First-principles data

| Formula | Case | Theory | Remark | Result |
|---|---|---|---|---|
| SiO₂(101) surface (α-cristobalite) bearing 4.9 OH/nm² as single silanols | reaction O-Sb(OEt)2* + H2S → O-Sb(OEt)(SH)* + EtOH (co-reactant's ligand exchange; following O-H* + Sb(OEt)3 → O-Sb(OEt)2* + EtOH; the grafted Sb is bonded to one O of the surface), surface supercell of 1.63 nm² | transition-state theory on RPBE//r²SCAN+rVV10 | r2SCAN+rVV10 missed its lab check on barriers | log10 of the rate of crossing the barrier in s⁻¹ (from the gas at 1 Torr, per free site, 100 °C) -5.7; log10 of the rate of crossing the barrier in s⁻¹ (from the gas at 1 Torr, per free site, 200 °C) -4.2; log10 of the rate of crossing the barrier in s⁻¹ (from the gas at 1 Torr, per free site, 300 °C) -3.2; log10 of the rate of crossing the barrier in s⁻¹ (from the gas at 1 Torr, per free site, 400 °C) -2.5 |
| InGaZnO₄ (amorphous, quench rate = 3 K/ps) | O atom (bonded to 1 In and 2 Ga; 3.50 Å from the defect) at an O vacancy holding one H (charge -1; as H on metal; the missing O was bonded to 1 In, 1 Ga and 1 Zn; nearest metals Ga at 1.6 Å, In at 1.9 Å, Zn at 1.9 Å, Ga at 3.2 Å and In at 3.5 Å) | r2SCAN | such values missed their lab check; a learned potential made the glass; metals trap two of the electrons, and in HSE06 such forms are almost never as stable as charge +1; includes a lasting rearrangement of the glass | quadrupole coupling C_Q of ¹⁷O 4.15 MHz; field-gradient asymmetry η 0.81 |